Simulation summary

[r²SCAN] TaNiGe in P4/nmm: ρλ product along the least favorable axis = 22.8 ×10⁻¹⁶ Ω m²
[r²SCAN+U] NdNiB5O10 in P21/c: ΔHf = -2.74 eV atom⁻¹
[r²SCAN+U+rVV10] HfVBr6 in P-31m, trigonal: electron density-of-states effective mass = 4.1 m0, effective DOS Nc (T = 300 K) = 2.1e+20 cm⁻³, gap to the next-higher conduction band in the same spin channel = 0.44 eV, effective mass (holes) = 28 m0, density-of-states mass md* for holes = 19 m0, effective density of states at the valence band edge at 300 K = 2e+21 cm⁻³
[r²SCAN+U] Ba3AcMn2O8 in Amm2, orthorhombic: occupation n_5p per Ba atom = 5.8, band center ε_5p − EF of occupied Ba states = -11.64 eV, occupation n_3d per Mn atom = 4.9, band center ε_3d − EF of occupied Mn states = -4.33 eV, occupation n_6d per Ac atom = 1.1, band center ε_6d − EF of occupied Ac states = -3.47 eV
[r²SCAN+U+rVV10] CoOF3 in C2/m, monoclinic: ΔHf = -1.55 eV atom⁻¹
[r²SCAN+U] ZnIn2VO6 in P1: mean atomic spin moment of vanadium including its induced spin density = 1 μB
[r²SCAN] ordered Hf0.75Zr0.25Si in Pm, monoclinic: bare intraband plasma frequency ħω_p = 2.93 eV, energy of the lowest plasmon mode = 18.70 eV, solar-weighted absorptance of an optically thick sample = 45 %, visible light transmission (VLT) through a 10 nm film = 27 %, bandwidth of hyperbolic dispersion = 0.00 eV, mean interband ε″ (800–2500 nm) = 40
[r²SCAN shifted to the HSE06 gap] Y2MgGeO6 in R-3, rhombohedral: refractive index n (λ → ∞) = 1.94, optical dielectric constant = 3.75, refractive index at 589 nm = 1.96, birefringence in the long-wavelength limit = 0.052, birefringence Δn at 589 nm = 0.054, V-number = 51